{"compound": "N vacancy near the interface of SiO2 on the polar faces of Al0.25Ga0.75N", "system": "3.9 Å into the Al0.25Ga0.75N from interface 1, the metal face, (0001), of Al0.25Ga0.75N against SiO2, at a site bonded to 2 Al + 2 Ga", "method": "HISS", "remark": "one site in one model; includes a wider rearrangement of the stack; the same calculation in HSE06 missed its lab check", "energy of the +1/0 transition level relative to the valence-band edge of Al0.25Ga0.75N [eV]": 3.78, "energy of the 0/-1 transition level relative to the valence-band edge of Al0.25Ga0.75N [eV]": 3.83}
{"compound": "interstitial O near the interface of Al2O3 on Al0.25Ga0.75N(0001)", "system": "3.8 Å into the amorphous Al2O3 from interface 1, the Ga face, (0001), of Al0.25Ga0.75N against Al2O3, bonded to 2 Al + 1 O at charge 0, bonded to 3 Al at charge -2", "method": "TASK", "remark": "one site in one model; a metastable level in HSE06; the same calculation in HSE06 missed its lab check", "energy of the 0/-1 transition level relative to the valence-band edge of Al0.25Ga0.75N [eV]": 0.85, "energy of the -1/-2 transition level relative to the valence-band edge of Al0.25Ga0.75N [eV]": 0.85}
{"compound": "a Ga vacancy near the interface of Si3N4 on the polar faces of Al0.25Ga0.75N", "system": "5.8 Å into the Al0.25Ga0.75N from interface 1, the metal face, (0001), of Al0.25Ga0.75N against Si3N4, at a site bonded to 4 N", "method": "TASK", "remark": "one site in one model; a metastable level in HSE06; the defect moves or rebonds away from this site; the same calculation in HSE06 missed its lab check", "energy of the +3/0 transition level relative to the valence-band edge of Al0.25Ga0.75N [eV]": 0.42}